Calculated properties

Q: What does SCAN give for cubic Ni7Au in Fm-3m, No. 225?
A: The electronic DOS in a window of about ±0.2 eV centered on the Fermi energy is 0.904 states/eV per atom, the spin polarization near E_F is -67.30 % and the highest spin magnetic moment among all atomic sites is 0.821 μB.

Task: estimate the DFT-LDA result for Ag4Sn in C2/m.
Answer: electronic DOS in a window of about ±0.2 eV centered on the Fermi energy 0.277 states/eV per atom

Task: estimate the DFT (PBEsol) result for monoclinic Cu2HgSnSe3Te in Cm, No. 8 (-1.5% biaxial strain in the (010) plane).
Answer: electronic DOS in a window of about ±0.2 eV centered on the Fermi energy 0.093 states/eV per atom, strain energy per atom 3.345 meV per atom and average in-plane stress (tensile positive) -1.401 GPa

Task: estimate the r²SCAN+rVV10 result for MgNi3S4 in P-43m (on the lattice of MnNi3S4).
Answer: electronic DOS in a window of about ±0.2 eV centered on the Fermi energy 0.762 states/eV per atom

Task: estimate the mTASK result for orthorhombic Mg3RhGa2 in Immm, No. 71 (-1% uniaxial strain along [100]).
Answer: electronic DOS in a window of about ±0.2 eV centered on the Fermi energy 0.404 states/eV per atom

Q: What does DFT-LDA give for trigonal HfV3C2N2 in P3m1, No. 156?
A: The electronic DOS in a window of about ±0.2 eV centered on the Fermi energy is 0.721 states/eV per atom.

Task: estimate the r2SCAN meta-GGA result for CdGe3C2 in P3m1 (at 5 GPa).
Answer: electronic DOS in a window of about ±0.2 eV centered on the Fermi energy 0.253 states/eV per atom

Q: What does LDA (VWN) give for tetragonal WPtCd in P4/nmm, No. 129?
A: The electronic DOS in a window of about ±0.2 eV centered on the Fermi energy is 0.445 states/eV per atom.

Q: What does DFT (PBEsol) give for orthorhombic Sc3GeSe2 in Immm, No. 71 (+1.5% uniaxial strain along [100])?
A: The electronic DOS in a window of about ±0.2 eV centered on the Fermi energy is 0.331 states/eV per atom, the strain energy per atom is 1.615 meV per atom and the uniaxial tensile stress (negative in compression) is 1.696 GPa.

Q: What does HISS give for Sn4PbSi3 in R3m?
A: The electronic DOS in a window of about ±0.2 eV centered on the Fermi energy is 0.038 states/eV per atom, the G_H is 35.63 GPa, the VRH-averaged elastic modulus E is 88.59 GPa, the c11 is 105.3 GPa, the c12 is 34.03 GPa and the c13 is 27.84 GPa.

Task: estimate the AM05 result for ZnCo3Al2 in P4/mmm (on the lattice of MgCo3Al2).
Answer: electronic DOS in a window of about ±0.2 eV centered on the Fermi energy 0.438 states/eV per atom

Task: estimate the r²SCAN+D3(BJ) result for tetragonal InZnGa6 in P4/mmm, No. 123.
Answer: electronic DOS in a window of about ±0.2 eV centered on the Fermi energy 0.318 states/eV per atom

Q: What does r²SCAN-L give for tetragonal HfNiSi2 in P4/nmm, No. 129?
A: The electronic DOS in a window of about ±0.2 eV centered on the Fermi energy is 0.597 states/eV per atom.

Q: What does DFT-LDA give for trigonal ordered Zr0.5Ti0.5SeTe in P3m1, No. 156 (-1% uniaxial strain along [11-20])?
A: The electronic DOS in a window of about ±0.2 eV centered on the Fermi energy is 0.349 states/eV per atom.

Q: What does optB86b-vdW give for orthorhombic dititanium carbide in Pnnm, No. 58 (on the lattice of Sc2C)?
A: The electronic DOS in a window of about ±0.2 eV centered on the Fermi energy is 0.928 states/eV per atom.

Task: estimate the MS2 result for TiSn2Te6 in P-31m (remark: doubtful).
Answer: electronic DOS in a window of about ±0.2 eV centered on the Fermi energy 0.816 states/eV per atom